HSE06, on the structure from r2SCAN gives Si2O3 in R-3c an electronic permittivity in HSE06 of 2.59.
HSE06, on the structure from r2SCAN+U predicts that Nb2V4O9 in P-3c1 has an electronic permittivity in HSE06 of 10.00.
HSE06, on the structure from r2SCAN gives F3InZn in P63/mmc an electronic permittivity in HSE06 of 3.42.
HSE06, on the structure from r2SCAN gives Au3GdO6 in C2/c an electronic permittivity in HSE06 of 5.76.